With LDA, we obtain for the (10-10) surface of Pd6SnTe2 (P-62m) (12.9 Å film) (remark: doubtful: it includes the strain energy of another functional's geometry) a surface energy γ of 1.1 J/m². With r²SCAN+D4, we obtain for a (001)-oriented surface of LiCl (lithium chloride) (#136) (slab thickness = 11.8 Å) a surface energy γ of 0.3 J/m². With WC, we obtain for a (110)-oriented Zr$_{3}$Ti$_{2}$Ag surface (#123) (slab thickness = 10.8 Å) (remark: doubtful: it includes the strain energy of another functional's geometry) a surface energy γ of 1.7 J/m². Calculations on the (10-10) surface of Sc2ZrN3 (P-3m1) (13.8 Å film) with HSE06 (remark: doubtful: it includes the strain energy of another functional's geometry) yield a surface energy γ of 2.8 J/m². Calculations on a (10$\bar{1}$1)-oriented Co$_{5}$Te$_{6}$ surface (#148) (slab thickness = 16.2 Å) with HSE06 (remark: doubtful: it includes the strain energy of another functional's geometry) yield a surface energy γ of 0.7 J/m². With r2SCAN, we obtain for a (0001)-oriented CsNa$_{2}$Bi surface (#164) (slab thickness = 11.4 Å) a surface energy γ of 0.1 J/m². Calculations on a (100)-oriented CoNi$_{2}$Zn surface (#139) (slab thickness = 5.3 Å) with SOGGA (remark: doubtful: it includes the strain energy of another functional's geometry) yield a surface energy γ of 2.5 J/m². Calculations on the (101) surface of Y5RhPd4 (P4/mmm) (13.5 Å film) with PET-OMAD-S (machine-learned potential) yield a surface energy γ of 1.4 J/m². With PBEsol, we obtain for a (100)-oriented tetragonal NdNi2Ge2 surface (I4/mmm) (4.1 Å thick film) a surface energy γ of 1.4 J/m². Calculations on a (11$\bar{2}$0)-oriented MgPbSe$_{2}$ surface (#160) (slab thickness = 12.0 Å) with MACE-MPA-0 (machine-learned potential) yield a surface energy γ of 0.3 J/m². Calculations on the (100) surface of Rb5H3Cl2 (C2/m) (6.2 Å film) with r²SCAN+D3(BJ)-ATM+SOC (remark: doubtful: it includes the strain energy of another functional's geometry) yield a surface energy γ of 0.3 J/m². Calculations on the (101) surface of Ca9In4 (I4/m) (14.7 Å film) with HSE06 (remark: doubtful: it includes the strain energy of another functional's geometry) yield a surface energy γ of 0.6 J/m². Calculations on a (001)-oriented FePt$_{2}$ surface (#139) (slab thickness = 11.3 Å) with MEAM (force field) yield a surface energy γ of 2.2 J/m². Calculations on a (010)-oriented NbW$_{3}$Mo surface (#42) (slab thickness = 9.0 Å) with r2SCAN yield a surface energy γ of 3.2 J/m². Calculations on a (110)-oriented NiPS surface (#29) (slab thickness = 7.7 Å) with optB86b-vdW (remark: doubtful: it includes the strain energy of another functional's geometry) yield a surface energy γ of 1.1 J/m². With PBEsol, we obtain for a (110)-oriented V$_{2}$FeGa surface (#40) (slab thickness = 3.7 Å) a surface energy γ of 2.4 J/m². Calculations on a (010)-oriented ordered InP$_{0.2}$As$_{0.8}$ surface (#44) (slab thickness = 10.7 Å) with r2SCAN yield a surface energy γ of 0.6 J/m². With MACE-MPA-0 (machine-learned potential), we obtain for a (110)-oriented HfTiTaPd surface (#99) (slab thickness = 11.4 Å) a surface energy γ of 1.7 J/m². With PBEsol, we obtain for the (100) surface of Ir2Pt (I4/mmm) (8.2 Å film) a surface energy γ of 2.9 J/m². With WC, we obtain for the (100) surface of NaLi2CrO4 (I-42m) (12.5 Å film) (remark: doubtful: it includes the strain energy of another functional's geometry) a surface energy γ of 0.7 J/m². With HSE06, we obtain for a (110)-oriented ordered In$_{0.6}$Al$_{0.4}$P surface (#12) (slab thickness = 14.1 Å) (remark: doubtful: it includes the strain energy of another functional's geometry) a surface energy γ of 0.6 J/m². Calculations on the (110) surface of TaNbWRu (F-43m) (9.0 Å film) with r²SCAN+SOC (remark: doubtful: it includes the strain energy of another functional's geometry) yield a surface energy γ of 3.0 J/m². Calculations on a (110)-oriented V$_{5}$Sb$_{4}$ surface (#87) (slab thickness = 13.8 Å) with PBEsol yield a surface energy γ of 0.7 J/m². Calculations on a (110)-oriented RhPdZnAl surface (#99) (slab thickness = 10.7 Å) with r2SCAN yield a surface energy γ of 1.7 J/m².